DFT results

crystal, symmetry, system, theory, computed band gap Eg [eV]
Ge₂SiN₄, "Cc, #9", -4.5% biaxial strain in the (010) plane, PBE0@PBE, 4.84